Computed values

Formula, Method, Remark, Work of separation [J/m²]
Fm-3m Pt(100) on I4/mmm Ba3In2O6(001), r²SCAN+rVV10, this method failed a lab check: work of separation, 1.41